First-principles data

formula  space group  case  method  remark  result
VGa  Cmmm  -  hybrid DFT (HSE06)  -  density of states within about 0.2 eV of the Fermi level 0.361 states/eV per atom; mean Fermi velocity 6.621 10⁵ m/s
RuBaAs  P4/nmm, No. 129  biaxial ε∥ = -1%, (001) plane  DFT (PBEsol)  -  density of states within about 0.2 eV of the Fermi level 0.752 states/eV per atom; energy relative to the unstrained cell 2.034 meV/atom; mean in-plane stress, positive in tension -1.157 GPa
La6Cu3Ni  Amm2  +0.5% uniaxial strain along [010]  DFT (PBEsol)  doubtful  density of states within about 0.2 eV of the Fermi level 1.096 states/eV per atom
HfSc2N3  I4/mmm, No. 139  -  MN15-L  -  density of states within about 0.2 eV of the Fermi level 0.160 states/eV per atom
PtPbO4  Cmmm, No. 65  -  WC  -  density of states within about 0.2 eV of the Fermi level 0.202 states/eV per atom
PdRhY2  Fm-3m, No. 225  -  vdW-DF3-opt2  -  density of states within about 0.2 eV of the Fermi level 0.526 states/eV per atom; mean Fermi velocity 6.425 10⁵ m/s
Al3NiIrRu  P3m1, No. 156  -  SCAN  -  density of states within about 0.2 eV of the Fermi level 0.419 states/eV per atom
Ti3S2Te4  P3m1, No. 156  -  r2SCAN+rVV10  -  density of states within about 0.2 eV of the Fermi level 0.401 states/eV per atom; shear modulus (Hill average) 20.48 GPa; Young's modulus (Hill average) 50.67 GPa; elastic constant C11 97.37 GPa; elastic constant C12 26.29 GPa; elastic constant C13 11.30 GPa